Simulation summary

When an O atom (neighbours Ga at 1.83 Å (which has 4 O), In at 2.09 Å (5 O), In at 2.19 Å (5 O)) in a-InGaZnO4 (low density, 5.24 g/cc) (non-defective cell, melt-quench realization 4, spectrum broadened by 1 eV, photon energies calibrated using the experimental ZnO peak) is calculated with r²SCAN with a full core hole (remark: not checked against measurements; a learned potential made the glass), the O K-edge XANES peak height (absolute cross section, peak 1 of 3) is 1.15 Mb, the O K-edge absorption cross section at the 2nd of 3 peaks is 0.78 Mb and the peak absorption cross section σ_peak at the oxygen K edge (3rd peak out of 3) is 0.51 Mb.